Compound, System, Functional, Remark, Result
hydrogenated amorphous silicon carbonitride (SiCN:H) with 39% H (modelled as Si36N22C28H54), "reaction Si-N + NH3 → Si-NH2 + H-N of one molecule with one Si-N bond, at one 1.79 Å bond picked for a low product, with the attacked Si bonded to 4 N, and the leaving N to 3 Si at angles of 112° and 127° to the bond, at the transition state", r2SCAN+rVV10, the glass is a bond-switching model, q_Bader(attacked Si) 3.09 e; Bader charge q(N) of the leaving atom -2.17 e; AIM charge on the nitrogen atom from the reactant molecule -1.49 e; QTAIM charge of the transferred H atom 0.49 e
H-free a-SiO_xC_y with 9 at.% C (cell composition Si42C10O64), "reaction Si-C + H2O → Si-OH + H-C of one molecule with one Si-C bond, at one 1.89 Å bond picked as typical, with the attacked Si bonded to 2 O and 2 C, and the leaving C to 4 Si at angles of 84°, 103° and 112° to the bond, in the product", r2SCAN+rVV10, the glass is a bond-switching model, q_Bader(attacked Si) 3.10 e; Bader charge q(C) of the leaving atom -2.02 e; AIM charge on the oxygen atom from the reactant molecule -1.51 e; QTAIM charge of the transferred H atom 0.07 e
methylated silica glass (SiCOH) with three Si atoms for every two methyl groups (simulation cell Si27C18O45H54), "reaction Si-CH3 + CH3OH → Si-OCH3 + CH4 of one molecule with one Si-CH3 bond, at one 1.84 Å bond picked for a low transition state and for a low product, with the attacked Si bonded to 3 O and 1 C, and the leaving C to 3 H and 1 Si at angles of 109°, 112° and 112° to the bond, in the product", r2SCAN+rVV10, the glass is a bond-switching model, q_Bader(attacked Si) 3.26 e; AIM charge on the oxygen atom from the reactant molecule -1.39 e
amorphous Si2N2O, "reaction Si-N + H2O → Si-OH + H-N of one molecule with one Si-N bond, at one 1.79 Å bond picked for a low transition state, with the attacked Si bonded to 4 N, and the leaving N to 3 Si at angles of 93° and 156° to the bond, before the molecule comes", r2SCAN+rVV10, a learned potential made the glass, q_Bader(attacked Si) 3.08 e; Bader charge q(N) of the leaving atom -2.30 e
amorphous SiC:H dielectric whose H atomic fraction is 42% (represented by Si40C44H60), "reaction Si-CH3 + H2O → Si-OH + CH4 of one molecule with one Si-CH3 bond, at one 1.88 Å bond picked as typical, with the attacked Si bonded to 1 H and 3 C, and the leaving C to 3 H and 1 Si at angles of 109°, 111° and 115° to the bond, in the product", r2SCAN+rVV10, the glass is a bond-switching model, q_Bader(attacked Si) 2.87 e; AIM charge on the oxygen atom from the reactant molecule -1.44 e
"P-doped silica glass (PSG, atomic P/Si = 1/8, Si32P4O74 supercell)", "reaction Si-O + HF → Si-F + H-O of one molecule with one Si-O bond, at one 1.63 Å bond picked for a low product, with the attacked Si bonded to 4 O, and the leaving O to 2 Si at an angle of 156° to the bond, at the transition state", r2SCAN+rVV10, the glass is a bond-switching model, q_Bader(attacked Si) 3.26 e; Bader charge q(O) of the leaving atom -1.56 e; AIM charge on the fluorine atom from the reactant molecule -0.81 e; QTAIM charge of the transferred H atom 0.68 e
amorphous hydrogenated silicon-rich nitride (SiN:H) with 13 atomic percent hydrogen (simulation cell Si52N56H16), "reaction Si-Si + HF → Si-F + H-Si of one molecule with one Si-Si bond, at one 2.41 Å bond picked as typical, with the attacked Si bonded to 1 H, 2 N and 1 Si, and the leaving Si to 3 N and 1 Si at angles of 107°, 110° and 111° to the bond, at the transition state", r2SCAN+rVV10, the glass is a bond-switching model; other bonds change too, q_Bader(attacked Si) 2.71 e; Bader charge q(Si) of the leaving atom 2.68 e; AIM charge on the fluorine atom from the reactant molecule -0.74 e; QTAIM charge of the transferred H atom -0.26 e
organosilicate glass (SiCOH) with CH2 as a quarter of its bridges (modelled as Si32C16O48H32), "reaction Si-O + NH3 → Si-NH2 + H-O of one molecule with one Si-O bond, at one 1.64 Å bond picked as typical, with the attacked Si bonded to 2 O and 2 C, and the leaving O to 2 Si at an angle of 131° to the bond, with the molecule beside it, before it reacts", r2SCAN+rVV10, the glass is a bond-switching model, q_Bader(attacked Si) 3.03 e; Bader charge q(O) of the leaving atom -1.64 e; AIM charge on the nitrogen atom from the reactant molecule -1.22 e; QTAIM charge of the transferred H atom 0.38 e
amorphous phase of MgSiO3, "reaction Si-O + HF → Si-F + H-O of one molecule with one Si-O bond, at one 1.59 Å bond picked for a low transition state, with the attacked Si bonded to 4 O, and the leaving O to 1 Si and 2 Mg at angles of 90° and 135° to the bond, with the molecule beside it, before it reacts", r2SCAN+rVV10, a learned potential made the glass; other bonds change too, q_Bader(attacked Si) 3.21 e; Bader charge q(O) of the leaving atom -1.58 e; AIM charge on the fluorine atom from the reactant molecule -0.81 e; QTAIM charge of the transferred H atom 0.71 e
"hydrogenated amorphous silicon carbonitride (a-SiCN:H, 21 at.% H, Si46N32C26H28 cell)", "reaction Si-H + HF → Si-F + H2 of one molecule with one Si-H bond, at one 1.49 Å bond picked as typical, with the attacked Si bonded to H at 1.49, N at 1.80, C at 1.88 and C at 1.96 Å, and the leaving H to 1 Si, at the transition state", r2SCAN+rVV10, the glass is a bond-switching model, q_Bader(attacked Si) 2.80 e; Bader charge q(H) of the leaving atom -0.45 e; AIM charge on the fluorine atom from the reactant molecule -0.78 e; QTAIM charge of the transferred H atom 0.39 e
amorphous SiOₓ with x = 1.5 (modelled as Si44O66), "reaction Si-Si + H2O → Si-OH + H-Si of one molecule with one Si-Si bond, at one 2.42 Å bond picked for a low transition state and for a low product, with the attacked Si bonded to 2 O and 2 Si, and the leaving Si to 2 O and 2 Si at angles of 102°, 111° and 117° to the bond, with the molecule beside it, before it reacts", r2SCAN+rVV10, the glass is a bond-switching model, q_Bader(attacked Si) 1.62 e; Bader charge q(Si) of the leaving atom 1.76 e; AIM charge on the oxygen atom from the reactant molecule -1.25 e; QTAIM charge of the transferred H atom 0.65 e
Si44N62H26 supercell representing amorphous SiN:H with 20 at% H, "reaction Si-H + HBr → Si-Br + H2 of one molecule with one Si-H bond, at one 1.48 Å bond picked as typical, with the attacked Si bonded to 2 H and 2 N, and the leaving H to 1 Si, with the molecule beside it, before it reacts", r2SCAN+rVV10, the glass is a bond-switching model, q_Bader(attacked Si) 2.89 e; Bader charge q(H) of the leaving atom -0.62 e; AIM charge on the bromine atom from the reactant molecule -0.28 e; QTAIM charge of the transferred H atom 0.21 e